Simulation summary

According to r2SCAN+U, barium strontium uranium oxide (Ba4SrU3O12) [C2, No. 5] has a Sr-site Vzz of -2.87 ×10²¹ V/m², an electric field gradient asymmetry η at the strontium nucleus of 0.28, a Sr quadrupolar coupling magnitude of 21.2 MHz and a maximum strontium nuclear quadrupole resonance (NQR) frequency of 3.51 MHz. According to r2SCAN+rVV10, BaAs2 [Pc] has an elastic constant C44 of 22.1 GPa, an elastic constant C55 of 24.5 GPa, an elastic constant C66 of 17.8 GPa, an elastic constant C15 of -5.0 GPa, an elastic constant C25 of 1.6 GPa and an elastic constant C35 of -1.5 GPa.